Q: What does PBE give for γ-MoNi3 (strained +0.75% in shear between [010] and [001])?
A: The calculated band gap is 0.00 eV.

Q: What does PBE give for FeNiN in P4/mmm, tetragonal (+1.5% biaxial strain parallel to (001))?
A: The volume is 10.0 Å³/atom.

Task: estimate the PBE result for Ga4Al3P7 in R3m, rhombohedral.
Answer: lattice constant a 3.893 Å, lattice constant c 66.73 Å, density 3.279 g/cm³, mean distance to the nearest neighbour 2.382 Å, shortest distance from Ga to its first shell of neighbours 2.383 Å and longest distance from Ga to its first shell of neighbours 2.391 Å

Task: estimate the PBE+U result for LiBaMnF6 in Cc, monoclinic.
Answer: lattice constant a 5.252 Å, lattice constant b 9.497 Å, lattice constant c 11.17 Å and β of the conventional cell 91.40 °

Q: What does SevenNet-0 (machine-learned potential) give for RbAgF3 in Pm-3m, cubic (relaxed from Pm-3m)?
A: The longitudinal speed of sound in a polycrystal is 3.503 km/s, the transverse speed of sound in a polycrystal is 1.627 km/s and the elastic Debye temperature is 210.5 K.

Task: estimate the PBEsol result for a sheet of In3Se2S (remark: doubtful).
Answer: ionization potential 6.19 eV

Task: estimate the PW91 result for NiRu in R-3m, rhombohedral.
Answer: density of states within about 0.2 eV of the Fermi level 1.285 states/eV per atom and mean Fermi velocity 3.782 10⁵ m/s

Task: estimate the HSE06 result for AlB3N4 in P3m1, trigonal (+1% biaxial strain parallel to (11-20)).
Answer: calculated band gap 4.78 eV

Q: What does MACE-MPA-0 (machine-learned potential) give for Ti3MoRuCo in P4mm, tetragonal (+1% biaxial strain parallel to (001))?
A: The volume is 14.7 Å³/atom.

Q: What does PBEsol give for Ti2SiO6 in C2 (-1% uniaxial strain along [001])?
A: The lattice constant a is 9.142 Å, the lattice constant b is 5.582 Å, the lattice constant c is 5.877 Å, the density is 2.435 g/cm³, the mean distance to the nearest neighbour is 1.712 Å and the shortest distance from Ti to its first shell of neighbours is 1.802 Å.

Q: What does r²SCAN give for Zn2SeTe in P3m1, trigonal?
A: The volume is 25.5 Å³/atom.

Q: What does PBEsol give for AlIn3NSb3 in R3m, rhombohedral (-1.2% biaxial strain parallel to (0001))?
A: The calculated band gap is 0.00 eV.

Q: What does PBEsol give for Ge2STe in Cm, monoclinic (under biaxial strain of +2% in the (001) plane, other dimensions fixed) (remark: doubtful)?
A: The hole mass (harmonic mean over directions) is 0.194 m_e.

Q: What does HSE06 give for HfTiI8 in P2, monoclinic?
A: The calculated smallest direct gap is 2.015 eV.

Q: What does r²SCAN give for Pt2Pd2GeSi3 in Pm, monoclinic (uniaxial strain ∥ [100]: -2.4%)?
A: The calculated band gap is 0.00 eV.

Task: estimate the r²SCAN result for WTiCAl in R3m, rhombohedral (remark: doubtful: it includes the strain energy of another functional's geometry).
Answer: formation energy -0.43 eV/atom